Calculated properties

Pd3NiGe2Si2 [Pm], (001) in-plane biaxial strain of +1% by MACE-MPA-0 (machine-learned potential) -> energy relative to the unstrained cell 1.579 meV/atom, mean in-plane stress, positive in tension 1.680 GPa
Al6Ga2P7N [Cm], +1.5% shear strain between [001] and [010] by PW91 (remark: doubtful: it includes the strain energy of another functional's geometry) -> energy relative to the unstrained cell 0.567 meV/atom
In2PSb [P3m1], (0001) in-plane biaxial strain of -0.5% by MACE-MPA-0 (machine-learned potential) -> energy relative to the unstrained cell 0.475 meV/atom, mean in-plane stress, positive in tension -0.492 GPa
InGa3O6 [R3], +2.4% axial strain in the [0001] direction by PET-OMAD-S (machine-learned potential) -> energy relative to the unstrained cell 4.277 meV/atom, uniaxial stress, positive in tension 5.237 GPa